Simulation summary

- one Ag atom on free-standing pristine monolayer MoS2 in the 1H phase, under 2% biaxial tension: RPBE on r2SCAN+rVV10 geometries (remark: not checked against measurements) ΔE‡ for passage through the sheet from the most stable site 5.36 eV
- one In atom on free-standing pristine monolayer 1H-WSe2: HSE06+rVV10 on r2SCAN+rVV10 geometries (remark: not checked against measurements) ΔE‡ for passage through the sheet from the most stable site 5.25 eV
- Y adatom on free-standing 1L 1H-MoTe2 with one top-face Te atom exchanged for O: HSE06+rVV10 on r2SCAN+rVV10 geometries (remark: not checked against measurements; assumes that the spin changes freely; at its deepest site the atom has taken the place of one Mo, which it pushed off) ΔE‡ for passage through the sheet from the most stable site 3.68 eV